crystal & symmetry & theory & remark & E$_{form}$ [eV per atom] & observed \\
\hline
TaVN & P$\bar{3}$m1 & HSE06 hybrid DFT & doubtful: it includes the strain energy of another functional's geometry & -0.89 & - \\
InGa5BAs7 & R3m & r2SCAN meta-GGA & - & -0.28 & - \\
Mg$_2$Zn$_4$Se$_5$Te & P3m1 & DFT (PBEsol) & - & -0.78 & - \\
Zn$_3$In$_2$Se$_6$ & R3 & PBEsol+D3 & - & -0.56 & - \\
Hf$_2$CSn & R$\bar{3}$m & vdW-DF2 & - & -0.59 & - \\
NiPd$_2$Pt$_3$Sb$_6$ & R$\bar{3}$ & DFT (PBEsol) & - & -0.41 & - \\
BaMoO$_4$ & P2$_1$/m & r2SCAN meta-GGA & - & -2.71 & BaMoO4 (I41/a): formation enthalpy = -373.8 kcal/mol (298 K) \\
Cu$_3$Se$_2$ & R32 & r2SCAN meta-GGA & - & -0.15 & Cu3Se2 (P-421m): formation enthalpy = -96.8 kJ/mol (298 K) \\
VNO5 & P4/nmm & r2SCAN+D3(BJ) & - & -0.99 & - \\
LaPdSi & P$\bar{6}$m2 & HSE06 hybrid DFT & - & -1.03 & - \\
ZrZnGa & F-43m & HSE06 hybrid DFT & doubtful: it includes the strain energy of another functional's geometry & -0.17 & - \\
monoclinic ordered HgS₀.₂Se₀.₂Te₀.₆ & Cm, monoclinic & r2SCAN meta-GGA & - & -0.20 & - \\
Mg$_3$HfZr$_2$Ni$_6$ & Immm & HSE06 hybrid DFT & - & -0.31 & - \\
WRuCoPt & Pmmm & PET-OMat-S (machine-learned potential) & - & -0.11 & - \\
GeGa2O4 & Ama2 & r2SCAN meta-GGA & - & -1.76 & - \\
Mg4ZnO5 & I4/m & r2SCAN meta-GGA & - & -2.69 & - \\
Sc3Ir2Sn3 & P-62m & MS2 & doubtful: it includes the strain energy of another functional's geometry & -0.80 & - \\
Ti$_3$Pt$_5$ & P4/mmm & BEEF-vdW & - & -0.86 & - \\
Ba$_2$Al$_7$Ge & P$\bar{4}$m2 & r2SCAN meta-GGA & - & -0.29 & - \\
MgTiO$_3$ & Cmc2$_1$ & r2SCAN meta-GGA & - & -3.16 & MgTiO3 (geikielite, R-3): formation enthalpy = -1572.6 kJ/mol, or -3.2598 eV/atom (298.15 K) \\
In$_3$Ga$_2$AlP$_6$ & P3m1 & DFT (PBEsol) & - & -0.30 & - \\
KNaAu2Te2 & P-3m1 & DFT-LDA & doubtful: it includes the strain energy of another functional's geometry & -0.52 & - \\
Zn$_2$CdTe$_3$ & Cmc2$_1$ & DFT (PBEsol) & - & -0.39 & - \\
HfTaNbC2 & Imm2 & MS-PBEl & doubtful: it includes the strain energy of another functional's geometry & -0.69 & - \\
K$_2$YCoO$_4$ & Pm & HSE06 hybrid DFT & - & -1.99 & - \\
AgHf$_2$Ti & P4/mmm & DFT (PBEsol) & - & -0.06 & - \\
BaAlP$_2$O$_8$ & P$\bar{3}$m1 & r2SCAN+D4 & - & -2.78 & - \\
Mn$_6$Ga$_2$SnSi$_3$ & Cmmm & DFT (PBEsol) & - & -0.17 & - \\
CaCd$_5$ & P6/mmm & r2SCAN meta-GGA & - & -0.20 & - \\
ZrRh$_2$Ni & P4/mmm & GAM & - & -0.54 & - \\
Ni$_3$PdGa$_8$ & Pm$\bar{3}$m & r2SCAN meta-GGA & - & -0.35 & - \\
ZrSnGe$_2$O$_8$ & Imm2 & r2SCAN meta-GGA & - & -2.21 & - \\